Calculated properties

According to r²SCAN+rVV10, monoclinic Br₄Cl₂Cs₂Np (C2/m, monoclinic) has an electron effective mass along a of 6.2 m_e and a b-axis electron effective mass of 17 m_e.
According to DFT-r2SCAN, orthorhombic BC₄Ca₅Cl₃ (Cmcm, orthorhombic) has an electron effective mass along c of 0.42 m_e, an electron effective mass along a of 0.88 m_e and a b-axis electron effective mass of 11 m_e.
At the DFT-r2SCAN level, rhombohedral Ce₃Na₄PmS₈ (R-3m, rhombohedral) shows an electron mass m* in the basal (ab) plane of 2.3 m_e and an electron effective mass along c of 1.5 m_e.
According to r²SCAN+rVV10, triclinic C₁₆H₁₃NO (P-1, triclinic) has an effective electron mass at 4° to the [1−10] direction of 1.2 m_e, an effective electron mass at 21° to the [101] direction of 5.0 m_e and an effective electron mass at 8° to the [11−1] direction of 17 m_e.
At the r²SCAN+rVV10 level, monoclinic PbS₄ThTl₂ (P2/m, monoclinic) shows an effective electron mass at 3° to the [101] direction of 0.31 m_e, a b-axis electron effective mass of 0.33 m_e and an effective electron mass at 6° to the [10−1] direction of 0.87 m_e.
At the r²SCAN+rVV10 level, Na3Pb2USe6 (C2/m) shows a me* (11° from a*) of 8.3 m_e, a b-axis electron effective mass of 12 m_e and an electron mass 11° off the c-axis of 12 m_e.
According to r²SCAN+U+rVV10, monoclinic Cl₆Tl₃V (P2₁/c, monoclinic) has an effective electron mass at 24° to the [101] direction of 3.5 m_e, a b-axis electron effective mass of 5.7 m_e and an effective electron mass at 10° to the [10−1] direction of 33 m_e.
At the r²SCAN+rVV10 level, K2AgRhBr6 (P-3m1) shows an electron mass m* in the basal (ab) plane of 0.71 m_e and an electron effective mass along c of 5.7 m_e.
According to r²SCAN+U, monoclinic F₅NiZn (C2/c, monoclinic) has a b-axis electron effective mass of 1.5 m_e, a conduction-band effective mass along the [101] axis of 1.7 m_e and an effective electron mass at 7° to the [10−1] direction of 21 m_e.
According to r²SCAN+rVV10, monoclinic C₁₆H₁₂N₂ (P2₁/c, monoclinic) has an electron effective mass at 5° from the a axis of 2.9 m_e, a b-axis electron effective mass of 3.1 m_e and an effective mass of electrons at an angle of 5° to the normal of the ab plane of 45 m_e.
At the DFT-r2SCAN level, triclinic KMn₅S₈ (P-1, triclinic) shows an effective electron mass at 21° to the [110] direction of 0.84 m_e, a me* (31° from a*) of 1.5 m_e and an electron mass 14° off the c-axis of 1.8 m_e.
At the r²SCAN+rVV10 level, Ba2SiSe2S2 (P21/m) shows an effective mass of electrons at an angle of 8° to the normal of the ab plane of 0.51 m_e, an electron effective mass at 8° from the a axis of 1.4 m_e and a b-axis electron effective mass of 2.9 m_e.
According to r²SCAN+rVV10, monoclinic As₃NSr₆ (P2₁/c, monoclinic) has a b-axis electron effective mass of 0.19 m_e, an effective electron mass at 12° to the [10−1] direction of 0.20 m_e and an effective mass of electrons at an angle of 23° to the normal of the ab plane of 0.24 m_e.
At the r²SCAN+rVV10 level, tetragonal Ga₂Te₃ (I4₁md, tetragonal) shows an electron mass m* in the basal (ab) plane of 0.38 m_e and an electron effective mass along c of 0.42 m_e. In the lab, Ga2Te3 (α, cubic, F-43m) shows an electron mass of 0.39 m_e.
According to DFT-r2SCAN, hexagonal BaBrHO (P6₃mc, hexagonal) has an electron mass m* in the basal (ab) plane of 0.39 m_e and an electron effective mass along c of 0.40 m_e.
According to DFT-r2SCAN, KNaNbOF5 (P4/nmm) has an electron mass m* in the basal (ab) plane of 11 m_e.
At the DFT-r2SCAN level, Y3AuS6 (P-1) shows an electron mass 10° off the c-axis of 0.49 m_e, an effective mass of electrons at an angle of 11° to the crystallographic b axis of 0.66 m_e and a me* (14° from a*) of 7.1 m_e.
At the DFT-r2SCAN level, orthorhombic F₃K₃O₄Ti (Cmcm, orthorhombic) shows an electron effective mass along c of 8.8 m_e, an electron effective mass along a of 9.4 m_e and a b-axis electron effective mass of 22 m_e.
At the DFT-r2SCAN level, Cs3In5Ga4 (I-4m2) shows an electron mass m* in the basal (ab) plane of 0.10 m_e and an electron effective mass along c of 0.26 m_e.
At the r²SCAN+U level, triclinic H₂MnO₁₀P₂V (P-1, triclinic) shows an electron effective mass m* along a direction tilted 18° from the reciprocal axis b* of 0.98 m_e, an electron effective mass at 5° from the a axis of 1.7 m_e and an effective electron mass at 14° to the [01−1] direction of 5.2 m_e.
According to DFT-r2SCAN, CrAsSe (Pca21) has an electron effective mass along c of 0.59 m_e, an electron effective mass along a of 0.82 m_e and a b-axis electron effective mass of 0.85 m_e.
At the r²SCAN+U level, triclinic O₆Sr₂VZr (P-1, triclinic) shows an effective electron mass at 5° to the [110] direction of 0.77 m_e and an effective mass of electrons at an angle of 5° to the normal of the ab plane of 0.78 m_e.
According to DFT-r2SCAN, alpha-GeLi₂S₄Zn has a b-axis electron effective mass of 0.66 m_e, an electron effective mass along c of 1.4 m_e and an electron effective mass along a of 2.3 m_e.
At the DFT-r2SCAN level, monoclinic AgNa₂O₇P₂ (C2/c, monoclinic) shows an electron effective mass at 13° from the a axis of 27 m_e and an effective mass of electrons at an angle of 13° to the normal of the ab plane of 41 m_e.
According to DFT-r2SCAN, orthorhombic ordered KMg₀.₅Zn₀.₅P (Ibam, orthorhombic) has an electron effective mass along a of 0.25 m_e, an electron effective mass along c of 0.27 m_e and a b-axis electron effective mass of 2.1 m_e.
According to r²SCAN+rVV10, rhombohedral Ca₂Mg(NO₃)₆·12H₂O (R-3, rhombohedral) has an electron effective mass along c of 19 m_e.
At the DFT-r2SCAN level, Cs2Pa3IrO12 (C2/m) shows a b-axis electron effective mass of 2.9 m_e and an electron effective mass along a of 3.7 m_e.
According to r²SCAN+rVV10, monoclinic GeO₂Rb₂Se (C2/m, monoclinic) has a me* (14° from a*) of 0.30 m_e, an electron mass 14° off the c-axis of 0.49 m_e and a b-axis electron effective mass of 0.50 m_e.
According to r²SCAN+rVV10, triclinic CuC₅NH₅Cl₃ (P-1, triclinic) has an electron mass 2° off the c-axis of 14 m_e.
According to DFT-r2SCAN, monoclinic Ca₄N₄U (C2/m, monoclinic) has a b-axis electron effective mass of 1.6 m_e, a me* (13° from a*) of 2.6 m_e and an electron mass 13° off the c-axis of 5.7 m_e.
According to DFT-r2SCAN, K2Sr(SeO4)2 (R-3m) has an electron mass m* in the basal (ab) plane of 0.51 m_e and an electron effective mass along c of 0.68 m_e.
According to r²SCAN+U, CaTaWO6 (P42nm) has an electron mass m* in the basal (ab) plane of 4.1 m_e and an electron effective mass along c of 1.4 m_e.